Calculated properties

| Compound | Space group | Method | Remark | Magnetic moment per atom [Bohr magnetons per atom] |
|---|---|---|---|---|
| orthorhombic Fe2PdCuSb2 | Pmma, #51 | DFT (r2SCAN) | - | 0.90 |
| Li2PtAl | F-43m | DFT-PBE | - | 0.00 |
| tetragonal BaCN2 | I4/mcm, #140 | DFT (r2SCAN) | - | 0.00 |
| orthorhombic Zn2As2S | P222_1, #17 | r2SCAN+rVV10 | - | 0.00 |
| antifluorite K2PdCl6 | - | r2SCAN+rVV10 | - | 0.00 |
| cubic MgCu4In | F-43m, #216 | DFT (r2SCAN) | - | 0.00 |
| monoclinic ScNbO4 | C2/m, #12 | DFT (r2SCAN) | - | 0.00 |
| cubic CuTcO4 | Fd-3m, #227 | DFT (r2SCAN) | - | 0.00 |
| trigonal SrNb2CN2 | P-3m1, #164 | DFT-PBE | - | 0.00 |
| L12 TiIr3 | Pm-3m, #221 | DFT-PBE | - | 0.00 |
| AcIrGaSn2 | Cmcm | DFT (r2SCAN) | - | 0.00 |
| orthorhombic Cs4NaGdO4 | I222, #23 | DFT (r2SCAN) | the magnetic order is undecided | 0.70 |
| LiSrBr3 | Pnma | r2SCAN+rVV10 | - | 0.00 |
| tetragonal AgGaGeS4 | I-4, #82 | r2SCAN+rVV10 | - | 0.00 |
| orthorhombic TaWSi4 | Cmmm, #65 | DFT (r2SCAN) | - | 0.00 |
| trigonal NaBaVO4 | P3m1, #156 | DFT (r2SCAN) | - | 0.00 |
| hexagonal EuF3 | P6_3/m, #176 | DFT (r2SCAN) | the magnetic order is undecided | 1.50 |
| rhombohedral SrYPd2 | R3, #146 | DFT (LDA) | - | 0.00 |
| monoclinic RbBiO2 | C2/c, #15 | r2SCAN+rVV10 | - | 0.00 |
| tetragonal LiPaO3 | I4_1/amd, #141 | r2SCAN+rVV10 | - | 0.00 |
| Cu3Br2Cl | Imm2 | r2SCAN+rVV10 | - | 0.00 |
| FeSbS | P21/c | DFT-PBEsol | - | 0.00 |
| tetragonal ThAl4 | I4/mmm, #139 | DFT (r2SCAN) | - | 0.00 |
| calcite-type AlBO3 | R-3c | DFT (r2SCAN) | - | 0.00 |